Simulation summary

InGaZnO4 (amorphous, quench rate = 270 K/ps), In atom (bonded to 6 O; to 5 O without the defect; 2.68 Å from the defect) at an O vacancy holding two H (charge +2; as one H on metal and a hydroxyl; the missing O was bonded to 3 Zn; nearest metals Zn at 1.8 Å, Zn at 2.2 Å, Zn at 2.5 Å, Zn at 3.2 Å and In at 3.7 Å) / HSE06 on r2SCAN geometries (remark: such values missed their lab check, which had only other elements; a learned potential made the glass) / indium-115 quadrupolar coupling C_Q: 222 MHz